Computed values

[HSE06 ΔSCF on r2SCAN+rVV10 geometries] clean (0001)-oriented α-Al2O3 surface, N atom (in C2H6N; bonded to 2 C, and to Al of the surface) of the adsorbed product of the step SiMe2(NMe2)2 → SiMe2(NMe2)* + NMe2*, coverage 0.73 × 10¹⁴ cm⁻² (remark: its lab check passed, but had no case like this; the product may have lower forms): N 1s core-level binding energy (CLBE, from the surface's pre-adsorption vacuum level, aligned to one measured peak) = 401.65 eV
[PBEsol ΔSCF on r2SCAN+rVV10 geometries] H/Ru(0001) (1 ML, fcc hollow), N atom (in C5H9N2, which has no bond to the surface; bonded to 3 C; one of 2 alike) of reacted 1,3-dimethylimidazol-2-ylidene (turned into C5H9N2 (with H from the slab, with no bond to the surface)), coverage 0.99 × 10¹⁴ cm⁻² (remark: its lab check passed, but had no case like this; other products may be lower; a charge-transfer final state, so the main line may lie higher): N 1s core-level binding energy relative to EF (calibrated against one experimental peak) = 401.87 eV
[r2SCAN ΔSCF on r2SCAN+rVV10 geometries] a-SiO2 (4.1 OH/nm²), N atom (in C6H16N, which has no bond to the surface; bonded to H and 3 C; donating an H bond to O) of reacted NEt3 (turned into C6H16N (with H from the slab, with no bond to the surface)), coverage 0.69 × 10¹⁴ cm⁻² (remark: its lab check passed, but had no case like this; one small patch, and a learned potential made the glass; the surface is metastable, as it has a lower form; other products may be lower): N 1s core-level binding energy (CLBE, from the surface's pre-adsorption vacuum level, aligned to one measured peak) = 406.91 eV
[PBEsol ΔSCF on r2SCAN+rVV10 geometries] bare TiN(100) surface, surface N atom (bonded to 5 Ti, and to Al of the adsorbate; 0.2 Å above the adsorbate-free surface's top heavy atom) beside intact adsorbed AlCl3, coverage 0.86 × 10¹⁴ cm⁻² (remark: its lab check passed, but had no case like this): N 1s core-level binding energy relative to EF (calibrated against one experimental peak) = 397.51 eV, XPS chemical shift of N 1s from the substrate component = 0.08 eV
[RPBE ΔSCF on r2SCAN+rVV10 geometries] Mo(110)-(2×1) with 0.5 ML of O in threefold hollow sites, N atom (bonded to 2 C and Hf, and to Mo of the surface) of intact adsorbed Hf(NMe2)4, coverage 0.89 × 10¹⁴ cm⁻² (remark: its lab check passed, but had no case like this; partly dissociated, with a bond stretched by over 18%; at best metastable, as a reacted form is lower): N 1s core-level binding energy relative to EF (calibrated against one experimental peak) = 398.24 eV
[r2SCAN ΔSCF on r2SCAN+rVV10 geometries] β-Si3N4 (10-10) with surface densities of 4.5 nm⁻² for NH2 and 4.5 nm⁻² for NH, surface N atom (bonded to 3 Si; 2.4 Å below the surface's top heavy atom; one of 12 alike) (remark: its lab check passed, but had no case like this): N 1s binding energy (referenced to the vacuum level, calibrated to one measured line) = 401.51 eV, XPS chemical shift of N 1s from the substrate component = 0.16 eV, N 1s initial-state shift vs. the substrate line = 0.04 eV, core-hole screening contribution to the N 1s BE shift relative to the substrate signal = 0.12 eV
[r2SCAN ΔSCF on r2SCAN+rVV10 geometries] gaseous pentakis(dimethylamido)niobium (Nb(NMe2)5), N atom (bonded to 2 C and Nb; N-C 1.45 Å, N-Nb 1.99 Å), isolated, in vacuum (remark: its lab check passed, but lacked some of these elements): N 1s binding energy (referenced to the vacuum level, calibrated to one measured line) = 403.12 eV, N 1s core-level shift with respect to N bound to 3 H atoms in gaseous NH3 = -2.40 eV, N 1s binding-energy shift excluding final-state relaxation, relative to N coordinated to 3 H in gaseous NH3 = 0.17 eV, N 1s final-state shift (screening part only) vs. N bonded to 3 H in NH3(g) = -2.57 eV
[HSE06 ΔSCF on r2SCAN+rVV10 geometries] Si(100)-2×1 surface saturated with H–Si–Si–OH dimers, all oriented the same way within a row, N atom (in C8H25N4Zr; bonded to 2 C and Zr; one of 3 alike) of reacted Zr(NMe2)4 (turned into C8H25N4Zr (with H from the slab, on O)), coverage 0.85 × 10¹⁴ cm⁻² (remark: its lab check passed, but had no case like this; other products may be lower): N 1s core-level binding energy (CLBE, from the surface's pre-adsorption vacuum level, aligned to one measured peak) = 402.41 eV
[r2SCAN ΔSCF on r2SCAN+rVV10 geometries] amorphous HfO2 with 6.7 OH per nm², N atom (bonded to H, N and C; donating an H bond to O) of intact adsorbed benzotriazole, coverage 0.84 per nm² (remark: its lab check passed, but had no case like this; one small patch, and a learned potential made the glass): N 1s core-level binding energy (CLBE, from the surface's pre-adsorption vacuum level, aligned to one measured peak) = 405.75 eV
[r2SCAN ΔSCF on r2SCAN+rVV10 geometries] AlN (0001) face with adsorbed fluorine (F/top-layer Al atomic ratio = 0.75), surface N atom (bonded to 4 Al; 2.5 Å below the surface's top heavy atom; one of 5 alike) (remark: its lab check passed, but had no case like this; the slab has an unscreened polarization field): N 1s binding energy (referenced to the vacuum level, calibrated to one measured line) = 402.88 eV, core-hole screening contribution to the N 1s BE shift relative to the substrate signal = 0.28 eV
[RPBE ΔSCF on r2SCAN+rVV10 geometries] gaseous N,N'-diisopropylacetamidine (HiPr-amd), N atom (bonded to 2 C), isolated, in vacuum: N 1s binding energy (referenced to the vacuum level, calibrated to one measured line) = 402.65 eV, N 1s core-level shift with respect to N bound to 3 H atoms in gaseous NH3 = -2.87 eV
[PBEsol ΔSCF on r2SCAN+rVV10 geometries] bare NiAl(110), N atom (bonded to 2 C and Si) of intact adsorbed SiH2(NMe2)2, coverage 1.08 per nm² (remark: its lab check passed, but had no case like this; the hole is probably overscreened in this small cell): N 1s core-level binding energy relative to EF (calibrated against one experimental peak) = 399.00 eV
[r2SCAN ΔSCF on r2SCAN+rVV10 geometries] bare (001) surface of C54-TiSi2, N atom (in N2; bonded to N, and to Ti of the surface) of reacted N2O (split into N2 (on Ti) and O (on Si and Ti)), coverage 0.64 × 10¹⁴ cm⁻² (remark: its lab check passed, but had no case like this; the thin slab distorts; the surface is metastable, as it has a lower form; other products may be lower): N 1s core-level binding energy relative to EF (calibrated against one experimental peak) = 400.02 eV
[r2SCAN ΔSCF on r2SCAN+rVV10 geometries] bare (110)-oriented tungsten surface, N atom (in C5H15N2Si; bonded to 2 C and Si) of reacted SiMe2(NMe2)2 (split into C5H15N2Si (on W) and CH3 (on W)), coverage 0.88 × 10¹⁴ cm⁻² (remark: its lab check passed, but had no case like this; other products may be lower): N 1s core-level binding energy relative to EF (calibrated against one experimental peak) = 398.28 eV
[RPBE ΔSCF on r2SCAN+rVV10 geometries] CoSi2(111) (bare, Si-Co-Si termination), N atom (bonded to 2 C and Zr, and to Si of the surface; one of 3 alike) of intact adsorbed Zr(NMe2)4, coverage 0.91 × 10¹⁴ cm⁻² (remark: its lab check passed, but had no case like this): N 1s core-level binding energy relative to EF (calibrated against one experimental peak) = 398.90 eV
[HSE06 ΔSCF on r2SCAN+rVV10 geometries] gaseous pentakis(dimethylamido)tantalum (Ta(NMe2)5), N atom (bonded to 2 C and Ta; N-C 1.44 to 1.45 Å, N-Ta 2.03 Å; one of 4 alike), isolated, in vacuum (remark: its lab check passed, but lacked some of these elements): N 1s binding energy (referenced to the vacuum level, calibrated to one measured line) = 402.80 eV, N 1s core-level shift with respect to N bound to 3 H atoms in gaseous NH3 = -2.72 eV